{"compound": "W3Mo", "space_group": "Cmmm", "system": "(010) surface, 6.7 Å film", "method": "PET-OMat-S (machine-learned potential)", "specific surface energy [J m⁻²]": 3.12}
{"compound": "Hf2ZrCN2", "space_group": "P-3m1", "system": "(10-10) surface, film 11.3 angstroms in thickness", "method": "PBE", "electronic density of states near the Fermi level (within about 0.2 eV) [states/eV per atom]": 0.279}
{"compound": "InAuNiSn", "space_group": "P3m1", "system": "(11-20) surface, film 6.3 angstroms in thickness", "method": "vdW-DF2", "workfunction [eV]": 4.40}
{"compound": "CuSnO2", "space_group": "P4mm", "system": "sheet, 3 layers", "method": "LDA+U", "remark": "doubtful", "electronic density of states near the Fermi level (within about 0.2 eV) [states/eV per atom]": 0.356}